{"compound": "Si(100)-(2×1):H with one H per dimer atom versus amorphous SiO₂ with 4.1 OH nm⁻²", "system": "initial uptake of MoCl5 after the inhibitor trimethoxy(propyl)silane (100 Pa; a layer with a one-molecule gap in each cell wherever it stays), precursor at 10 Pa", "method": "transition-state theory on optB88-vdW//r²SCAN+rVV10 (no better than guessing on published processes)", "remark": "r2SCAN+rVV10 missed its lab check on sticking probabilities; first steps on ideal surfaces, not a film's selectivity; one patch of a glass that a learned potential made; the slab has a lower form; this approach missed its lab check on selectivity; uptake on SiO2 may be too low", "log₁₀[r_uptake(H-terminated Si)/r_uptake(SiO₂)] at 250 °C": -1.8, "log₁₀[r_uptake(H-terminated Si)/r_uptake(SiO₂)] at 400 °C": -1.2, "log₁₀[r_uptake(H-terminated Si)/r_uptake(SiO₂)] at 550 °C": -3.0}